Calculated properties

Formula, Space group, Case, Functional, Remark, Result
amorphous indium-zinc oxide (1:5 In:Zn), -, "O atom (bonded to 4 Zn; 3.09 Å from the defect) at interstitial H (charge -1; as H on metal; nearest metals Zn at 1.6 Å, Zn at 1.7 Å, Zn at 2.9 Å, Zn at 3.2 Å and Zn at 3.2 Å)", DFT (r2SCAN), "not checked against measurements; a learned potential made the glass; usually not the lowest form at this charge; includes a lasting rearrangement of the glass; without the cell's charged background, about 0.2 eV higher per unit of positive charge; with the core hole its sign may differ", "O 1s binding energy shift without final-state effects, relative to the O average in the defect-free film -0.34 eV; O 1s binding energy shift without final-state effects, relative to the same atom in the absence of the defect 0.06 eV"
Ga_Hf defect near the interface between amorphous HfO2 and the amorphous In3GaZn2O8 beneath it, -, "0.7 Å into the amorphous HfO2 from interface 2, at a site bonded to 8 O", DFT (r2SCAN), one site in one model; the glass itself may hold the carrier; the same calculation in HSE06 missed its lab check, "ε(0/-1) − E_VBM, a-In3GaZn2O8 0.34 eV"
"Si(111), with one OH on each top Si atom", -, "etch step (*Si)3Si(OH) + HF(g) + HF(g) → (*Si)3SiF + HF(g) + H2O(g) (HF replacing OH, with a second HF as the proton's relay), 1.15 nm² cell", HSE06-D3(BJ)//r2SCAN+rVV10 with a CCSD(T) cluster correction, r2SCAN+rVV10 missed its lab check on barriers; a higher saddle may lie on the way, "E_act (adsorbed reactants → TS) 1.25 eV; transition-state energy relative to the separated reactants -0.18 eV; reverse barrier from the adsorbed products 1.29 eV; maximum energy increase from any state to any later state along the reaction path, counting desorption 1.25 eV"
Mo(110) (clean), -, "band of the wag of H bonded to B and Mo (2 modes per cell) at the reacting site after the step BH3 → BH2* + H*, 1.1 nm² cell", DFT (PBEsol), not checked against measurements; the product may have lower forms, out-of-plane IR intensity per cell 0.0 km/mol
Os, "P63/mmc, #194", "migration of the F interstitial, at the highest saddle for diffusion in three dimensions, F next to 4 Os", DFT (r2SCAN), -, Bader charge on F -0.71 e; QTAIM atomic basin volume of F 6.3 Å³
hexagonal ZnO (P63mc) in which Ca substitutes for 1.39% of the Zn (dopant concentration 5.9×10²⁰ cm⁻³), -, "periodic array of neutral dopants, at the undoped r2SCAN lattice, no spin-orbit coupling", TASK on r2SCAN geometries, not checked against measurements, calculated band gap of the pristine host 2.066 eV; calculated eigenvalue gap between occupied and empty bands of the doped system on the k-mesh used 2.114 eV
amorphous gallium-zinc oxide (1:5 Ga:Zn), -, "Zn atom (bonded to 4 O; 2.40 Å from the defect) at interstitial H (charge +1; as a hydroxyl; nearest metals Zn at 2.4 Å, Ga at 2.5 Å, Zn at 2.6 Å, Ga at 2.6 Å and Zn at 2.8 Å)", LAK on r2SCAN geometries, such values missed their lab check; a learned potential made the glass, ⁶⁷Zn C_Q 20.1 MHz
4H-SiC, -, "vacancy-O pair (v_Si–O_i), on the hexagonal site of Si, net spin 0 μB at charge 0 and 1 μB at charge -1", DD-r2SCAN, "the same atoms are lower as another defect; the spin is unsure; may be a broken-symmetry spin state; other motions may carry the capture; such barriers missed their lab check, and real ones can be far lower", Marcus barrier for conduction-band electron capture by the 0 charge state 0.31 eV
"HfO2(001) (monoclinic, clean surface)", -, "Si atom (in Cl4Si2; bonded to 2 Cl and Si, and to O of the surface; one of 2 alike) of reacted Si2Cl6 (split into Cl4Si2 (on O) and 2 × Cl (on Hf)), coverage 0.95 per nm²", r2SCAN on r2SCAN+rVV10 geometries, "the surface is metastable, as it has a lower form; other products may be lower", net Bader charge of the silicon atom in the ground state 2.40 e; Bader charge of Si with the core hole (hole charge included) 1.70 e; Bader electrons gained by the adsorbate upon core-hole creation (overestimates the charge transfer) 0.30; range of initial-state Si 2p3/2 core-level shifts among like atoms (max − min) 0.27 eV
Nb2O5 with an amorphous structure, -, "reaction Nb-O + NH3 → Nb-NH2 + H-O of one molecule with one Nb-O bond, at one 1.86 Å bond picked for a low product, with the attacked Nb bonded to 5 O, and the leaving O to 2 Nb at an angle of 110° to the bond", r2SCAN on r2SCAN+rVV10 geometries, "barely checked against measurements; a learned potential made the glass; other bonds change too; probably about 0.2 eV too low, to judge by coupled cluster on molecules; the search is unsure in glasses with a metal; the attacked bond doesn't fully break; counted from a lower form of the glass", reaction barrier measured from the free molecule and the empty glass 0.49 eV
Ga dangling-bond centre with two As and one O neighbours near the interface of Al2O3 and cation-terminated In0.5Ga0.5As(001), -, "0.5 Å into the In0.5Ga0.5As from interface 2, the lower cation-terminated (001) face of In0.5Ga0.5As against Al2O3, total charge 0, reaction: Ga-F + H2O → Ga-OH + HF", hybrid DFT (HSE06), one path at one site in one model; an end point may not be fully relaxed; the path dips below its start; not checked against measurements, IS energy vs. isolated neutral passivated site + H2O(g) 0.40 eV
wurtzite ZnO, -, "Se-on-O substitution, net spin 0 μB at charge +2 and 1 μB at charge +1", HISS, -, mass-weighted displacement ΔQ between charge states +2 and +1 8.98 amu^½ Å; maximum displacement of any atom between the q = +2 and q = +1 geometries 0.98 Å
wurtzite AlN, -, "Re-on-Al substitution, net spin 0 μB at charge 0 and 1 μB at charge -1, in a metastable form at charge -1", DFT (r2SCAN), such values missed their lab check, FWHM at 0 K of the luminescence from hole capture by a centre of charge -1 0.52 eV
Mg at the Σ3 (112)[1-10] symmetric tilt grain boundary (coherent twin) in bcc W, -, "substituting for W, 2.71 solute atoms per nm²", LAK + Landauer transport, the same calculation in r2SCAN missed its lab check on pure metals' clean boundaries; the functionals differ widely on the added resistance; may not be converged, ΔRA relative to the clean boundary 0.73 fΩ m²; area-normalized resistance 1.83 fΩ m²; mean reflection coefficient for electrons 57.3 %; Landauer conductance divided by cross-sectional area 0.3125 ×10¹⁵ S/m²
otherwise Cl-covered Ge(001)-2×1, -, "reaction SnCl4(g) → SnCl3* + Cl* (dissociative adsorption) at the two atoms of one dimer (bare Ge and bare Ge), 2.56 nm² cell", r2SCAN+rVV10, -, zero-point vibrational contribution to the activation energy out of the adsorbed precursor state 0.00 eV; zero-point energy correction to the transition-state energy relative to the separated reactants 0.02 eV; ZPE correction to the adsorption energy of the unreacted adsorbed state 0.02 eV; ΔZPE of reaction (separated reactants → product) 0.03 eV
amorphous 1:3:6 indium-gallium-zinc oxide, -, "O atom (bonded to 1 Ga and 3 Zn at 1.87 to 2.06 Å), defect-free, quenched sample 5", LAK on r2SCAN geometries, "such values missed their lab check; a learned potential made the glass; the sign means little, as η is near 1", nuclear quadrupole coupling constant C_Q of ¹⁷O -1.65 MHz